Calculated properties

orthorhombic NiP [Cmcm] by r²SCAN => D$_{calc}$ 5.63 g/cc, decomposition energy (negative if stable) 115 meV/atom, atomization energy per atom 4.39 eV/atom, DOS(E$_{F}$) 0.35 per eV per atom
LaYCdSe4 [Imma] by r2SCAN+rVV10 => D$_{calc}$ 5.15 g/cc, decomposition energy (negative if stable) 83 meV/atom, atomization energy per atom 4.72 eV/atom
orthorhombic Pd$_{5}$Cu$_{2}$Ga [Pbam] by r²SCAN => D$_{calc}$ 10.85 g/cc, decomposition energy (negative if stable) 5 meV/atom, atomization energy per atom 4.22 eV/atom, DOS(E$_{F}$) 0.25 per eV per atom
orthorhombic AgPSe [Pnma] by r²SCAN => D$_{calc}$ 5.29 g/cc, decomposition energy (negative if stable) 62 meV/atom, atomization energy per atom 3.01 eV/atom, DOS(E$_{F}$) 0.14 per eV per atom